Calculated properties

We ran DFT (r2SCAN) on RbSnF3 (P21/c) and found that its energy above the convex hull is 0.0 meV per atom, its cohesion energy is 4.03 eV atom⁻¹, its volumetric mass density is 4.23 g/cm^3 and its formation energy per atom including spin-orbit coupling is -2.697 eV atom⁻¹.